Computed values

Crystal	Symmetry	Case	Method	Remark	Result
CaRhSn₅	P4/mmm	-	DFT-HSE06	without LO-TO splitting	highest Γ-point phonon frequency 183 cm⁻¹
half-Heusler VFeSb	-	+1% uniaxial strain along [001]	PBEsol0	-	calculated VBM–CBM gap 2.02 eV
SnSTe	P6̄m2	on the lattice of TiSTe	rVV10	without LO-TO splitting	highest Γ-point phonon frequency 283 cm⁻¹
As₂S₂Se	R3̄m	-	rVV10	-	Hill-averaged shear modulus GH 26.34 GPa; Young's modulus E in the Hill approximation 65.59 GPa; elastic stiffness constant C11 109.1 GPa; elastic stiffness constant C12 33.84 GPa; elastic stiffness constant C13 23.04 GPa
MgBe₅S₂Te₄	P3m1	-1.5% uniaxial strain along [0001]	TPSSh	-	calculated minimum vertical band gap 1.828 eV; E(ε) − E(0) 2.020 meV per atom; applied uniaxial stress (σ > 0 for tension) -1.972 GPa
SnGeSi	Imm2	-	DFT-r2SCAN	-	electronic DOS in a window of about ±0.2 eV centered on the Fermi energy 0.422 states/eV per atom; mean magnitude of the group velocity on the Fermi surface 11.05 10⁵ m/s
Al₃Ga₅P₃As₄Sb	Pm	-	DFT-HSE06	-	atomic volume 22.7 Å3/atom
Cs₃H₂F	Immm	at 1.5 GPa	DFT-HSE06	without LO-TO splitting	highest Γ-point phonon frequency 669 cm⁻¹
Nb₂CrMn	Fm3̄m	+2% uniaxial strain along [001]	HISS	-	calculated VBM–CBM gap 0.00 eV
LaAuSO₂	P2₁	-	DFT-PBEsol	-	ΔHf -1.47 eV per atom
Si4C3Ge	P-43m	-1.5% biaxial strain in the (001) plane	DFT-r2SCAN	doubtful: the k-mesh, or the interpolation on it, may be too coarse	electronic DOS in a window of about ±0.2 eV centered on the Fermi energy 0.117 states/eV per atom
Mn2Sn	P4/nmm	-	PET-OMat-S (machine-learned potential)	without LO-TO splitting	highest Γ-point phonon frequency 216 cm⁻¹